DFT results

Formula, Symmetry, Case, Method, Softest optical mode frequency at q = 0 (negative if unstable) [cm-1]
tetragonal PtO, -, on the lattice of PdO, DFT-r2SCAN, 138.4
Al2PSb, R3m, at 4 GPa, DFT-r2SCAN, 73.32
Ba2TiMoS6, P-3m1, -, MACE-MPA-0 (machine-learned potential), -60.57
molybdenum niobium nitride (MoNbN2), P4/mmm, -, RPBE, -317.2
3C-SiC, F-43m, "+3% biaxial strain in the (001) plane, other dimensions held", PET-OMat-S (machine-learned potential), 722.8
3R-MoS2, -, +0.75% shear strain between [0001] and [11-20], SevenNet-l3i5+D3(BJ) (machine-learned potential), 248.7
gallium aluminum arsenide (GaAl3As4), Cm, +4.5% shear strain between [001] and [010], DFT (LDA), 61.77
GeSe, -, "sheet, +0.75% biaxial strain in its plane", DFT-PBE, 11.23
Te-I, -, +3.6% biaxial strain in the (0001) plane, PBE+D3(BJ), 84.69
palladium thallium selenide (Pd5TlSe), P4/mmm, -, DFT-r2SCAN, 80.58
intermetallic Ta2Ir, I4/mcm, -, DFT-PBE, 87.26
hafnium zirconium tantalum silicide (HfZr2TaSi4), Pmm2, -, PET-OMat-S (machine-learned potential), -53.05